SnCd5S4Te2 (P3m1), on the lattice of Cd5ZnS4Te2 by HISS => calculated band gap 1.3 eV
BiSrCsBr6 (P312), +1.6% biaxial strain in the (11-20) plane by r²SCAN => volume 46 Å³ per atom
WTiBaO6 (P312) by r2SCAN+rVV10 => energy of formation -3.0 eV per atom
SrFe2Sb2 (P-3m1), on the lattice of SrMn2Sb2 by HSE (remark: doubtful: it relaxed to a cell whose proportions differ from the given one's by over 8%) => net moment 1.5 μB per atom